Simulation summary

According to GGA-PBEsol, Co1 Hf1 Ni2 Si4 (space group Pm, no. 6) (ε_[100] = +1%, uniaxial) has a maximum distance from Co to its first-shell neighbors of 2.450 Å and an avg. transverse strain ε<sub>T</sub> of -0.387 %.
According to HSE06@PBE, defect chalcopyrite zinc indium selenide has a calculated bandgap energy of 1.70 eV. In experiments on ZnIn2Se4 (I-4), the band gap is 1.82 eV (defect chalcopyrite, 298 K).
At the SevenNet-l3i5 (machine-learned potential) level, Ca1 Hf2 O6 Pb1 (space group P4/mmm, no. 123) shows a volume per atom of 14.1 Å3/atom.
At the GGA-PBE level, BaMnSb2 (space group I4/mmm) (-2.4% biaxial strain in the (001) plane) (remark: not the ground state) shows a length of lattice vector a of 4.375 Å, a cell length c of 25.20 Å, a mass per unit volume of 6.000 g/cc, a mean nearest-neighbor separation of 3.038 Å, a distance from manganese to the closest atom in its first coordination shell of 2.737 Å and a maximum distance from Mn to its first-shell neighbors of 2.737 Å. In the lab, unstrained BaMnSb2 (D023, I4/mmm) shows a = 4.53, c = 24.34 Å.